Computed values

Within r²SCAN-D4//ωB97X-D3(BJ), the ionizing collision of an electron with a free VH₂ molecule producing VH + H⁺ + 2e (remark: not checked against measurements) is found to have a minimum energy thermochemically required for the reaction at 0 K of 16.01 eV.

the hexagonal NbSi₂ (101̄0) surface (P6₄22) (outer planes as cut: Si2/Nb/Si2/Si at depths of 0.0/0.7/1.3/2.0 Å) was studied in r²SCAN+rVV10//rev-vdW-DF2 (remark: not checked against measurements), where its surface energy (at mid-range chemical potentials) equals 2.61 J/m2.

An O atom (bonded to 4 Zn; 3.53 Å from the defect) at an O vacancy holding two H (charge +2; as one H on metal and a hydroxyl; the missing O was bonded to 1 In and 3 Zn; nearest metals Zn at 1.9 Å, Zn at 1.9 Å, In at 2.4 Å, Zn at 2.5 Å and Zn at 3.0 Å) in amorphous In-Zn oxide (In:Zn = 1:3) was studied in r2SCAN meta-GGA (remark: not checked against measurements; a learned potential made the glass; without the cell's charged background, about 0.2 eV higher per unit of positive charge; with the core hole its sign may differ), where its initial-state O 1s core-level binding energy shift relative to the O average in the defect-free film equals -0.10 eV and its change in the atom's initial-state O 1s binding energy on introducing the defect equals 0.26 eV.

Within ωB97M-V//ωB97X-D3(BJ), the gas-phase dissociative ionization e⁻ + BMe2(NCO) → BMe(NCO)⁺ + CH3 + 2 e⁻ (remark: not checked against measurements) is found to have a minimum energy thermochemically required for the reaction at 0 K of 10.53 eV.

Within r²SCAN+rVV10, the reaction O-H* + SiMe3(NC4H8) → O-SiMe2(NC4H8)* + CH4 (first ligand exchange) on alpha-cristobalite SiO₂ (101) surface, single silanol coverage 4.9 /nm² (1.63 nm² cell) (remark: this method missed its lab check on barriers) is found to have a forward reaction barrier from the adsorbed state of 1.90 eV, a saddle-point energy relative to the separated reactants of 0.84 eV and an Ea,rev (from adsorbed products) of 2.86 eV.

Within PBE0-D3(BJ), the gas-phase reaction TiI4 + H2O → TiI3(OH) + HI (remark: not checked against measurements) is found to have an enthalpy of reaction at 298 K of 9.9 kJ/mol and a reaction entropy change at 298 K, 1 bar of 40 J/(mol K).

Within DFT (PBEsol), half-Heusler MgCuBi (r2SCAN structure) is found to have a G/A (ballistic) across (001) of 0.270 ×10¹⁵ S/m², a G/A (ballistic) across (110) of 0.274 ×10¹⁵ S/m² and a G/A (ballistic) across (111) of 0.282 ×10¹⁵ S/m².

Within DD-PBE0 on HSE06 geometries, the point defect Cu_Ti in anatase TiO₂ (I4₁/amd) (charge +1, spin 2, about Cs symmetry, nucleus: Ti with 6 O at 1.84 to 2.28 Å, 3.32 Å from the atom with the most spin) (remark: hardly checked against measurements for such a metal; a lower, rearranged state exists) is found to have an A_iso(⁴⁷Ti) of 1.61 MHz and an A_dip(⁴⁷Ti) (A∥ = A_iso + 2A_dip) of 0.07 MHz.

The reaction Si-O + HF → Si-F + H-O of one molecule with one Si-O bond in MgSiO₃ in non-crystalline form (at one 1.62 Å bond picked for a low product, with the attacked Si bonded to 4 O, and the leaving O to 1 Si and 2 Mg at angles of 91° and 170° to the bond) was studied in r²SCAN+rVV10 (remark: this method missed its lab check on reaction energies; a learned potential made the glass; other bonds change too; the search is unsure in glasses with a metal; the molecule splits at another bond first), where its reaction energy relative to the gas-phase molecule and the pristine glass (negative = exothermic) equals -1.26 eV.

The Mg_Ga–N_O complex in monoclinic Ga₂O₃ (in its lowest form at each charge) was studied in HSE06 hybrid DFT (remark: the supercell may bias an open shell's anisotropy; not checked against measurements), where its lowest eigenvalue of the elastic dipole tensor in charge state +3, with the Fermi level at the VBM (positive for lattice expansion) equals 5.9 eV, its median eigenvalue of Pij for q = +3 and EF = Ev (positive = lattice expansion) equals 16.3 eV and its highest principal component of the elastic dipole tensor, P_max (charge state +3, Fermi level at the valence band maximum, positive for expansion of the host) equals 23.3 eV.

Within r²SCAN+rVV10, wurtzite AlN with 12.5% Sr and 12.5% Si on the cation sublattice (stress-free, one quasi-random Al36Sr6Si6N48 cell) is found to have a mean Z*⊥(N), perpendicular to c of -2.62 e and a mean Z*∥(N), parallel to c of -2.71 e.

hydroxylated m-HfO₂ (1̄11) surface, terminal OH density 2.3 nm⁻² and bridging OH density 2.3 nm⁻², following replacement of 4.6 OH nm⁻² by F (1.31 nm² cell) was studied in r²SCAN+rVV10, where its number of broken back bonds per cell equals 0.0.

Within HSE06-D3(BJ)//r²SCAN+rVV10, the reaction [C5H7O2]* + Mo(NtBu)2(NMe2)2 → NMe2* + [C5H7O2]Mo(NtBu)2(NMe2) (Mo(NtBu)2(NMe2)2 = bis(tert-butylimido)bis(dimethylamido)molybdenum) at a full inhibitor layer of acetylacetone (enol) (bound by Hacac + NH2* → C5H7O2* + NH3; 3.4 per nm²), less one molecule per cell, on amorphous Si₃N₄ with surface densities of 4.3 NH₂ and 4.3 NH per nm² (1.16 nm² cell) (remark: not checked against measurements; crowded by its periodic images; from a constrained structure, not a true saddle; its edge-sharing tetrahedra may be unusually reactive; one patch of a glass that a learned potential made; the slab has a lower form) is found to have a transition-state energy relative to the adsorbed state of 4.80 eV.

Within RPBE//r²SCAN+rVV10, the reaction 2 Bi (top layer) → Bi2(g) + a dimer vacancy (desorption of a group V dimer) at the two atoms of one dimer (bare Bi and bare Bi) on 2×1 reconstruction of the clean Si(001) surface (2.36 nm² cell) (remark: not checked against measurements; its electronic state is in doubt) is found to have a reaction energy ΔEr to the isolated products of 4.24 eV.

Within r²SCAN+rVV10, EtOH adsorbed on Ir(111), with a quarter layer of O in fcc hollows (2×2) (coverage 0.98 per nm², intact) is found to have an adsorbate charge state from Bader charge analysis (net charge, electron gain negative) of 0.13 e and an adsorption-induced work function change of -0.96 eV.

A Zn atom (bonded to 4 O; 3.54 Å from the defect) at interstitial H (charge -1; as H on metal; nearest metals Ga at 1.6 Å, Ga at 2.0 Å, In at 2.6 Å, Zn at 3.5 Å and Zn at 3.5 Å) in InGaZnO₄ quenched into the amorphous state at 270 K ps⁻¹ was studied in r2SCAN meta-GGA (remark: such values missed their lab check; a learned potential made the glass; usually not the lowest form at this charge), where its electric quadrupole interaction constant C_Q(⁶⁷Zn) equals 16.4 MHz and its asymmetry ηQ of the quadrupole coupling tensor equals 0.64.